orthorhombic Sr2Fe4GeP3 (space group Amm2), +2.25% shear strain between [100] and [010]
functional: r2SCAN meta-GGA
electronic DOS in a window of about ±0.2 eV centered on the Fermi energy: 0.531 states/eV per atom
energy relative to the unstrained structure: 2.114 meV per atom
shear stress σ_s: 1.822 GPa

rhombohedral Na5InF8 (space group R-3m)
functional: DFT (PBEsol)
Voigt–Reuss–Hill shear modulus: 12.05 GPa
VRH-averaged elastic modulus E: 32.60 GPa
elastic stiffness constant C11: 54.00 GPa
elastic stiffness constant C12: 31.98 GPa
elastic stiffness constant C13: 23.72 GPa